DFT results

* Zr4CuAl2 (I4mm): r²SCAN theoretical band gap E$_g$ 0.00 eV
* NaTl(SeO$_4$)$_2$ (C2/m): HSE06 theoretical band gap E$_g$ 3.30 eV
* Mg$_3$Ge$_2$ (P4$_3$2$_1$2): HSE06 theoretical band gap E$_g$ 0.00 eV
* TlSe-type InGaSe2 (I4/mcm): GW (G0W0@HSE06) theoretical band gap E$_g$ 0.54 eV